Calculated properties

(11$\bar{2}$0) Br6 K3 La1 surface (R$\bar{3}$, no. 148), 8.2 Å thick film / DFT-HSE06 / E$_{surf}$ 0.14 J/m^2
(100) Bi1 Ir1 Sb1 surface (P2$_{1}$/c, no. 14), 18.3 Å thick film / DFT-HSE06 (remark: doubtful: it includes the strain energy of another functional's geometry) / E$_{surf}$ 0.94 J/m^2